DFT results

At the r2SCAN level, Ag4Si2Sn2Y3 (#71) (remark: metallic, and in good metals electrons carry most of the heat) shows a B/G ratio of 2.13, a P-wave velocity VP of 4.58 km s⁻¹, a transverse wave speed cT of 2.46 km s⁻¹, a Debye-averaged speed of sound of 2.75 km s⁻¹, a Debye temp. of 295 K and a minimum phonon thermal conductivity of 0.69 W m-1 K-1.

According to r2SCAN, AcHSe (#194) has a band center ε_4p − E_VBM of occupied Se states of -1.10 eV.